DFT results

[r2SCAN meta-GGA] Al2NP in Cm: shortest distance from P to its first shell of neighbours = 2.292 Å, longest distance from P to its first shell of neighbours = 2.351 Å